Calculated properties

According to r2SCAN meta-GGA, NaAu₃O₄ (#223) has a bulk modulus of 161 GPa. At the Boltzmann equation in PBEsol level, Sc₇Ru₂Te₂ (#44) (temperature: 300) shows a mean relative phonon linewidth at 300 K (BTE, PBEsol) of 2.02 % and a coherence fraction κC/κL at 300 K (PBEsol, BTE) of 8.56 %. At the r2SCAN meta-GGA level, the (101̄1) facet of Fe₃Pt (#194) shows a surface energy γ of 2.07 J/m2. At the r2SCAN meta-GGA level, GdCo₂B₂ (#139) shows a formation energy from the elements of -0.48 eV atom⁻¹.